Calculated properties

Task: estimate the r²SCAN+rVV10 result for a full inhibitor layer of chlorotrimethylsilane (bound by SiMe3Cl → SiC3H8Cl* + ½ H2) on clean (0001) facet of Ru (A = 1.57 nm², θ = 2.5 molecules nm⁻²) (remark: a molecule has in effect broken).
Answer: fractional surface coverage by the molecules' van der Waals spheres 0.87, diameter of the largest gap in the layer 1.7 Å and mean molecular height above the surface, measured to the topmost atom 5.0 Å